Task: estimate the GGA-PBEsol result for the (001) face of palladium silver fluoride (PdAgF$_{4}$) in P2$_{1}$/c (8.4-Å-thick slab) (remark: doubtful: a missing or small moment may come from starting with too little spin, or none).
Answer: density of states N(E) averaged over approximately E$_{F}$ ± 0.2 eV 0.886 states/eV per atom

Q: What does r²SCAN+SOC give for the (001) Sc$_{4}$BBi$_{2}$ surface in I4/mmm (7.5-Å-thick slab)?
A: The density of states N(E) averaged over approximately E$_{F}$ ± 0.2 eV is 0.771 states/eV per atom.

Q: What does optB88-vdW give for the (100) surface of Pd5Se4 in P21/c (12.9 Å film)?
A: The density of states N(E) averaged over approximately E$_{F}$ ± 0.2 eV is 0.536 states/eV per atom.

Task: estimate the BLYP result for the (11$\bar{2}$0) face of Ca-Mg-Cu compound Ca$_{2}$Mg$_{2}$Cu in R$\bar{3}$m (10.4-Å-thick slab).
Answer: density of states N(E) averaged over approximately E$_{F}$ ± 0.2 eV 0.854 states/eV per atom

Task: estimate the MS-PBEl result for Y$_{2}$TeS in R3m.
Answer: density of states N(E) averaged over approximately E$_{F}$ ± 0.2 eV 0.178 states/eV per atom and average electron speed at the Fermi level 3.246 10⁵ m/s

Task: estimate the GGA-PBEsol result for the (101) face of iron cobalt boride (Fe$_{2}$CoB$_{2}$) in P4/mbm (7.6-Å-thick slab).
Answer: density of states N(E) averaged over approximately E$_{F}$ ± 0.2 eV 0.959 states/eV per atom, spin polarisation near the Fermi level -35.24 % and largest on-site spin moment 2.187 μ_B

Task: estimate the HISS result for a thin film exposing the (100) face of Mg-Ag-In compound Mg$_{2}$Ag$_{2}$In (ca. 8 Å thick, in the ordered crystal's own setting, outermost Ag sites occupied by Cu) (remark: doubtful).
Answer: density of states N(E) averaged over approximately E$_{F}$ ± 0.2 eV 0.325 states/eV per atom

Q: What does r²SCAN+rVV10 give for L12 titanium trialuminide?
A: The density of states N(E) averaged over approximately E$_{F}$ ± 0.2 eV is 0.550 states/eV per atom and the average electron speed at the Fermi level is 5.436 10⁵ m/s.

Task: estimate the r²SCAN result for the (001) surface of Ti3TaMo8 in Immm (9.5 Å film).
Answer: density of states N(E) averaged over approximately E$_{F}$ ± 0.2 eV 0.954 states/eV per atom

Q: What does LDA give for the (100) face of Nb-Mo compound NbMo$_{4}$ in I4/m (10.6-Å-thick slab)?
A: The density of states N(E) averaged over approximately E$_{F}$ ± 0.2 eV is 0.950 states/eV per atom.

Q: What does HSE give for the (11$\bar{2}$0) face of lanthanum yttrium copper silicide (LaYCu$_{2}$Si$_{2}$) in P$\bar{3}$m1 (4.1-Å-thick slab) (remark: doubtful: the cells may differ in a second way, such as a distortion that only some of them made, so their differences needn't come from the stated change)?
A: The density of states N(E) averaged over approximately E$_{F}$ ± 0.2 eV is 0.310 states/eV per atom.

Task: estimate the rVV10 result for an ultrathin sheet of Mo$_{2}$Se$_{3}$Te in Pm (3-layer-thick film).
Answer: density of states N(E) averaged over approximately E$_{F}$ ± 0.2 eV 0.243 states/eV per atom

Q: What does HSE give for the (10$\bar{1}$0) face of calcium copper indium silicide (Ca$_{3}$CuIn$_{3}$Si$_{2}$) in P$\bar{6}$2m (18.7-Å-thick slab)?
A: The density of states N(E) averaged over approximately E$_{F}$ ± 0.2 eV is 0.243 states/eV per atom.

Q: What does SOGGA give for niobium telluride (Nb$_{5}$Te$_{4}$) in I4/m?
A: The density of states N(E) averaged over approximately E$_{F}$ ± 0.2 eV is 0.622 states/eV per atom.

Task: estimate the r²SCAN+D3(BJ)-ATM result for Sr3Al2SnGe in Imm2.
Answer: density of states N(E) averaged over approximately E$_{F}$ ± 0.2 eV 0.261 states/eV per atom

Q: What does HISS give for Ru3Pt2Ni in P3m1?
A: The density of states N(E) averaged over approximately E$_{F}$ ± 0.2 eV is 0.752 states/eV per atom.

Task: estimate the HSE result for the (100) face of Nb-Mo compound Nb$_{6}$Mo in C2/m (5.1-Å-thick slab).
Answer: density of states N(E) averaged over approximately E$_{F}$ ± 0.2 eV 1.005 states/eV per atom

Task: estimate the mBEEF result for the (101) surface of PtTe in P42/mmc (3.4 Å film) (remark: doubtful).
Answer: density of states N(E) averaged over approximately E$_{F}$ ± 0.2 eV 0.786 states/eV per atom

Task: estimate the MGGAC result for the (10-11) surface of Fe3Al in P63/mmc (9.0 Å film).
Answer: density of states N(E) averaged over approximately E$_{F}$ ± 0.2 eV 0.499 states/eV per atom, spin polarisation near the Fermi level -28.19 % and largest on-site spin moment 3.003 μ_B

Task: estimate the GGA-PBEsol result for the (001) face of Rh-Pt compound RhPt$_{2}$ in I4$_{1}$/amd (11.6-Å-thick slab).
Answer: density of states N(E) averaged over approximately E$_{F}$ ± 0.2 eV 1.927 states/eV per atom

Q: What does GGA-PBEsol give for the (001) face of iron silicide (Fe$_{3}$Si$_{4}$) in C2/m (8.9-Å-thick slab)?
A: The density of states N(E) averaged over approximately E$_{F}$ ± 0.2 eV is 0.735 states/eV per atom, the spin polarisation near the Fermi level is -21.50 % and the largest on-site spin moment is 1.539 μ_B.

Task: estimate the SCAN+rVV10 result for the (010) face of Hf-Nb-Sn compound HfNb$_{2}$Sn in P2$_{1}$/m (7.2-Å-thick slab).
Answer: density of states N(E) averaged over approximately E$_{F}$ ± 0.2 eV 1.149 states/eV per atom

Task: estimate the r²SCAN result for the (001) surface of YCo4Sn2Ge4 in I-42m (12.5 Å film).
Answer: density of states N(E) averaged over approximately E$_{F}$ ± 0.2 eV 0.604 states/eV per atom

Task: estimate the r²SCAN+SOC result for the (001) face of Au-Al compound AuAl in P4/nmm (10.5-Å-thick slab) (remark: doubtful).
Answer: density of states N(E) averaged over approximately E$_{F}$ ± 0.2 eV 0.263 states/eV per atom